First-principles data

According to PBE+D3(BJ), a neutral Br interstitial in CdHg3I3Br5 in Pmm2 (24-atom cell) has a calculated max. energy gap near EF of 0.326 eV and a calculated highest occupied to lowest unoccupied eigenvalue gap of 0.000 eV.
According to LDA, monoclinic Ni2Cu2Al3 in C2/m has a N(E) within ~0.2 eV of EF of 0.391 states/eV per atom.